Computed values

Ti(C₂H₄)(CH₃)Cl₂* on γ-TiAl(110) with Al termination | rev-vdW-DF2 | maximum Ti–Cl bond distance in the adsorbate: 2.49 Å